When ordered Al0.25In0.75 [I4/mmm, #139] is calculated with DFT-r2SCAN (remark: doubtful: the cell and its end members may not have kept one structure), the energy of mixing from In and Al in the I4/mmm structure is 142.6 meV/atom.